First-principles data

Crystal & Method & Remark & Result \\
\hline
Cl on S's site beside Cl on S's site in the same plane in free-standing monolayer 2H-WS2 & r2SCAN+rVV10 & such values missed their lab check & transition level above valence band (+2/+1) 0.20 eV; transition level below conduction band (+2/+1) 1.78 eV; transition level relative to the vacuum level (+2/+1) -5.76 eV; transition level above valence band (+1/0) 1.14 eV; transition level below conduction band (+1/0) 0.83 eV; transition level relative to the vacuum level (+1/0) -4.81 eV \\
reaction Lu(OH)3(g) → Lu(OH)2(g) + OH(g) & PBE0-D3(BJ)//ωB97X-D3(BJ) & not checked against measurements & bond dissociation energy at 0 K 4.93 eV \\